Calculated properties

Calculations on FeVO3 in R-3 with r²SCAN+U+rVV10 yield an E_f of -2.1 eV atom⁻¹.